DFT results

[DFT-HSE06] GaAl5As4Sb2 [P2], Sn substituting for Al (site 1 of 3), 1 in 10: substitutional energy = 1.71 eV
[PBEsol+SOC] MgLaYAl, (110) film, about 8 Å thick, with Ce for the outermost La: electronic density of states near the Fermi level (within about 0.2 eV) = 2.247 states/eV per atom, maximum local spin moment = 0.865 μ_B, maximum absolute m_orb over all atomic sites = 0.926 μ_B
[DFT-HSE06] orthorhombic Mg3In2Ga [No. 65], (010) surface, 13.6 Å film (remark: doubtful): electronic density of states near the Fermi level (within about 0.2 eV) = 0.325 states/eV per atom
[optPBE-vdW] tetragonal SiO2 [No. 122], point defect Li_Si, 6.25% Li: theoretical max. energy gap near EF = 4.782 eV, theoretical energy gap between occupied and unoccupied states = 0.000 eV [measured: undoped SiO2 (phase not stated): band gap = 9.0 eV (indirect)]